{"formula": "Cr₂NbO₈Ti", "sg": "C222, No. 21", "case": "pressure: 3 GPa", "xc": "v2-sregTM", "density of states N(E) averaged over approximately E_F ± 0.4 eV [states/eV per atom]": 0.200, "near-E_F spin polarization [%]": 99.86, "largest atomic spin magnetic moment [Bohr magnetons]": 2.378}
{"formula": "Cd2Zn3S3Te2", "sg": "R3m", "xc": "GGA-PBEsol", "electron effective mass [m0]": 0.10}
{"formula": "BeSTe₃Zn₃", "sg": "R3m, No. 160", "xc": "PET-OMAD-S (machine-learned potential)", "cell volume per atom [Å^3/atom]": 24}
{"formula": "CoNi", "sg": "R-3m", "xc": "GGA-PBEsol", "crystallographic density D_x [g cm⁻³]": 9.427, "average distance from each atom to its closest neighbor [angstrom]": 2.440, "a-axis length [angstrom]": 2.440, "c [angstrom]": 12.05, "min. NN distance for Ni [angstrom]": 2.440}
{"formula": "Hf2CN", "sg": "C2/m", "case": "at 3 GPa", "xc": "PET-OMat-S (machine-learned potential)", "cell volume per atom [Å^3/atom]": 12}
{"formula": "Au₅Zn", "sg": "P6̄2m, No. 189", "xc": "r2SCAN+D4", "remark": "doubtful: it includes the strain energy of another functional's geometry", "formation energy [eV atom⁻¹]": -0.1}
{"formula": "LaLuNi4Ga2", "sg": "P-6m2", "xc": "HSE", "density of states N(E) averaged over approximately E_F ± 0.2 eV [states/eV per atom]": 0.431, "VRH shear modulus G [GPa]": 36.85, "VRH-averaged elastic modulus E [GPa]": 97.99, "elastic constant C11 [GPa]": 183.8, "elastic constant C12 [GPa]": 92.26, "elastic constant C13 [GPa]": 53.40}
{"formula": "CsI₆MnSc", "sg": "P312, No. 149", "xc": "GGA-PBEsol", "largest atomic spin magnetic moment [Bohr magnetons]": 4.311}